crystal & space group & functional & remark & mixing energy relative to AlB$_2$ and MgB$_2$ in the P6/mmm structure [meV atom⁻¹] \\
\hline
MgAl2B6 & R-3m & HSE12 & doubtful: it includes the strain energy of another functional's geometry & -46.23 \\
Mg2AlB6 & R-3m & hybrid DFT (HSE06) & doubtful: it includes the strain energy of another functional's geometry & -32.95 \\